CuZn2AlTe4 (I-42m) was studied in HSE06+D3, where its formation enthalpy equals -0.47 eV per atom.
Ca6HfO8 (Fm-3m, no. 225) was studied in harmonic phonons in HSE06 (as a correction to r2SCAN's), where its average phonon frequency (HSE06) equals 308 cm⁻¹, its E_ZPE from HSE06 phonons equals 57.2 meV/atom, its minimum HSE06 phonon frequency at q-points that double the primitive cell (imaginary shown as negative) equals 86.6 cm⁻¹ and its highest HSE06 phonon frequency equals 628 cm⁻¹.